Simulation summary

Y2ZnO4 (space group C2/m), Li_Zn; r2SCAN with HSE06 band edges; unpaired electrons (charge +1) 0.00; unpaired electrons (charge 0) 1; unpaired electrons (charge -1) 0.00
monoclinic ZrO2 (space group P2_1/c), Cl_O–N_O; PBE0 (remark: the host may rearrange around Cl_O–N_O(+2)); binding energy (positive if they attract) (Cl_O(+1) + N_O(+1) → Cl_O–N_O(+2)) 0.47 eV